DFT results

formula & space group & system & functional & calculated energy gap [eV] & measured \\
\hline
ordered Cd$_{0.25}$Mg$_{0.75}$O & #166 & - & MN12-L & 3.04 & - \\
zincblende MgSe & #216 & +1.6% biaxial strain in (001), no Poisson relaxation & DFT (LDA) & 2.23 & unstrained MgSe (zinc blende, F-43m): band gap 4.05 eV (300 K) \\
VPtTe$_{4}$ & #164 & - & LDA (VWN) & 0.00 & - \\
ordered Ga$_{0.25}$Al$_{0.25}$In$_{0.5}$As & P2/m, no. 10 & - & DFT-HSE06 & 0.00 & - \\